First-principles data

DFT-LDA predicts that Pb$_{5}$S$_{4}$Se (space group I4/mmm) has an incompressibility of 63 GPa.

DFT (PBEsol) gives Ga$_{2}$Al$_{2}$SiO$_{8}$(001) (space group C2/m) (film thickness 22.4 Å) an average nearest-neighbor distance ⟨d$_{NN}$⟩ of 1.782 Å, a separation of the film's two opposite outermost atomic planes of 21.70 Å and a smallest interatomic separation of 1.729 Å.

EAM (force field) predicts that Mg$_{3}$Cu$_{5}$ (space group Amm2) has a softest optical mode frequency at q = 0 (negative if unstable) of 77.40 cm^-1.

DFT (PBE) predicts that Sc-site Ti (site 1 of 2) in ScAlN$_{2}$ (space group P$\bar{3}$m1) (on 1 of 12 sublattice sites) has a substitution energy E$_{sub}$ of 0.07 eV.

DFT (PBEsol) predicts that a neutral Al vacancy (next to 1 As and 3 Sb) in Al2AsSb (space group R3m) (28-atom cell, from the pure elements) has an E$_{f}$ of 2.25 eV.

HSE06@PBE gives W$_{2}$MoS$_{6}$ (space group Cm) a computed energy band gap of 1.47 eV.

HSE06@PBE gives KNbS$_{2}$ (space group P6$_{3}$/mmc) a computed energy band gap of 1.27 eV.

DFT (PBEsol) predicts that tausonite (strontium titanate) has a unit-cell parameter a of 3.893 Å. In experiments on it, a = 3.9 Å (cubic perovskite, ceramic, 298 K, powder XRD).

DFT (PBE) predicts that Ni$_{2}$GeSi (space group Pmm2) has a unit-cell parameter a of 2.568 Å, a lattice parameter b of 3.598 Å and a c of 5.970 Å.

SevenNet-l3i5 (machine-learned potential) predicts that a neutral Cu vacancy defect in CuSnF$_{6}$ (space group P$\bar{1}$) (32-atom supercell, referenced to the pure elements) has an E$_{f}$ of 4.31 eV.

DFT (PBE) predicts that Ta$_{2}$V$_{3}$CN$_{4}$(110) (space group I4/mmm) (film thickness 8.4 Å) has a density of states within about 0.2 eV of the Fermi energy of 0.592 states/eV per atom.

MACE-MPA-0 (machine-learned potential) gives Si-site Al in Si$_{3}$GeO$_{8}$ (space group R$\bar{3}$) (on 1 of 6 sublattice sites) a substitution energy E$_{sub}$ of -0.05 eV.